silanol-terminated SiO₂(101) in the α-cristobalite structure, αOH = 4.9 OH/nm² (single silanols only), reaction O-SiMe2(NMe2)* + H2O2 → O-SiMe(NMe2)(OMe)* + H2O (oxidant's insertion; following O-H* + SiMe2(NMe2)2 → O-SiMe2(NMe2)* + HNMe2; the grafted Si is bonded to one O of the surface), in-plane supercell area 1.63 nm²; HSE06-D3(BJ)//r²SCAN+rVV10 (remark: not checked against measurements); adsorption energy before reaction (negative if bound) -0.66 eV; overall reaction energy, from separated reactants to separated products -3.57 eV; E(separated products, best site found) − E(separated reactants) -3.75 eV; E(adsorbed products) − E(separated reactants), before desorption -4.32 eV; desorption energy of the volatile product 0.75 eV